First-principles data

Nb$_{6}$C$_{3}$N in R3, no. 146 by PBEsol (remark: without LO-TO splitting) → highest phonon wavenumber at q = 0 (without LO–TO splitting) 664 cm-1
ScCoH6 in R-3m by GAM (remark: doubtful: the gap is so narrow that the bands may be inverted) → conduction-band effective mass 0.84 m_0